{"formula": "ordered Sc0.5In0.5N", "sg": "R-3m, no. 166", "case": "-1.5% (0001) biaxial strain", "xc": "PBEsol", "V/N [Å3/atom]": 11.6}
{"formula": "Ga4InAs3NSb", "sg": "Cm, no. 8", "xc": "HSE06", "remark": "doubtful: it includes the strain energy of another functional's geometry", "enthalpy of mixing ΔH_mix from the Cm end members InGa4As4Sb and InGa4N4Sb [meV/atom]": 44.18}
{"formula": "CdPb3S4", "sg": "Pmmm, no. 47", "xc": "HSE06", "remark": "doubtful", "electron effective mass m* [m_0]": 0.29}
{"formula": "Ru2HfSi", "sg": "Fm-3m, no. 225", "xc": "r2SCAN", "G_Hill [GPa]": 123.7, "aggregate Young's modulus Y (VRH) [GPa]": 318.5, "C11 [GPa]": 453.9, "C12 [GPa]": 147.6, "C44 [GPa]": 107.2}
{"formula": "Ag2SbS3", "sg": "Imm2, no. 44", "xc": "MACE-MPA-0 (machine-learned potential)", "V/N [Å3/atom]": 24.7}
{"formula": "ordered Cd0.4Hg0.4Zn0.2S", "sg": "R3m, no. 160", "case": "+1.5% (0001) biaxial strain", "xc": "Stillinger-Weber (force field)", "strain energy [meV/atom]": 4.415, "average in-plane stress (σ_xx + σ_yy)/2 (tensile > 0) [GPa]": 1.945}
{"formula": "HgAu2GeTe4", "sg": "I-42m, no. 121", "case": "-1% [100] uniaxial strain", "xc": "HSE06", "V/N [Å3/atom]": 31.5}
{"formula": "SnKP", "sg": "P3m1, no. 156", "xc": "PBEsol", "bulk modulus [GPa]": 31}
{"formula": "MoZrS4", "sg": "Pmmn, no. 59", "case": "+1.2% [100] uniaxial strain", "xc": "SCAN", "calculated bandgap [eV]": 0.00}
{"formula": "CsRbCd2P2", "sg": "P4mm", "case": "-1.6% biaxial strain in the (001) plane", "xc": "PBEsol0+SOC", "calculated minimum direct band gap [eV]": 1.891, "strain energy [meV/atom]": 3.165, "average in-plane stress (σ_xx + σ_yy)/2 (tensile > 0) [GPa]": -1.183}
{"formula": "CoNiAg", "sg": "I4mm", "xc": "PBEsol+DMFT", "largest local d moment surviving at long times in the paramagnet [Bohr magnetons]": 1.484, "largest instantaneous d-shell magnetic moment [Bohr magnetons]": 1.808, "QP mass enhancement": 5.413}
{"formula": "VTiI6", "sg": "P-31m, no. 162", "xc": "rVV10", "remark": "not the ground state", "V/N [Å3/atom]": 35.4}
{"formula": "Hg2MgS3", "sg": "Cm, no. 8", "xc": "PBEsol", "remark": "doubtful: it relaxed to a cell whose proportions differ from the given one's by over 8%", "V/N [Å3/atom]": 24.3}
{"formula": "AgPtIn2", "sg": "P4/mmm, no. 123", "xc": "PBEsol", "bulk modulus [GPa]": 112}
{"formula": "ScCuSe2", "sg": "R-3m", "xc": "N12", "V/N [Å3/atom]": 24.2}
{"formula": "ZrTi2Sr3O9", "sg": "P-3m1, no. 164", "case": "+2.4% (0001) biaxial strain, out-of-plane dimension fixed", "xc": "PET-OMAD-S+D3(BJ) (machine-learned potential)", "strain energy [meV/atom]": 17.35, "average in-plane stress (σ_xx + σ_yy)/2 (tensile > 0) [GPa]": 8.966}
{"formula": "ordered WVSi1.5Ge0.5", "sg": "Pm, no. 6", "xc": "PBEsol", "formation enthalpy [eV/atom]": -0.19}
{"formula": "ordered Mg0.2Cd0.2Zn0.6Se", "sg": "R3m, no. 160", "xc": "SevenNet-0 (machine-learned potential)", "remark": "without LO-TO splitting", "highest-frequency Γ mode without LO–TO splitting [cm^-1]": 279}
{"formula": "InAuLi2Cl6", "sg": "R3, no. 146", "xc": "r2SCAN", "V/N [Å3/atom]": 22.1}
{"formula": "Y2PBi", "sg": "P4/nmm, no. 129", "xc": "PET-MAD-S 1.6 (machine-learned potential)", "V/N [Å3/atom]": 30.5}
{"formula": "ScNa2PS4", "sg": "P2/m, no. 10", "xc": "r2SCAN", "V/N [Å3/atom]": 19.4}
{"formula": "ordered Hf0.25Zr0.75IrAs", "sg": "P-43m, no. 215", "xc": "BEEF-vdW", "formation enthalpy [eV/atom]": -0.85}
{"formula": "CdNaPS4", "sg": "I-4, no. 82", "xc": "vdW-DF3-opt2", "calculated minimum direct band gap [eV]": 3.055}
{"formula": "BaPBiO6", "sg": "P312, no. 149", "xc": "PET-MAD-S 1.6+D3(BJ) (machine-learned potential)", "bulk modulus [GPa]": 104}